First-principles data

When NaBaCdSb in F-43m is calculated with mBJ, the theoretical Eg (direct) is 0.961 eV.
We ran DFT-HSE06 on ZnMoN2 in P63mc and found that its theoretical Eg (direct) is 2.045 eV.
When SrCa2As2 in P-3m1 is calculated with DFT-HSE06, the theoretical Eg (direct) is 2.400 eV.
When SrPbW2O8 in I-4 is calculated with evGW0@r2SCAN, the theoretical Eg (direct) is 6.210 eV.